{"formula": "W(110) with adsorbed CH4 and no other surface species or termination layer", "case": "associative (non-dissociative) adsorption at 0.88 nm⁻²", "xc": "RPA@PBEsol//r2SCAN+rVV10", "remark": "not checked against measurements", "adsorption energy (negative if bound) [eV]": -0.04}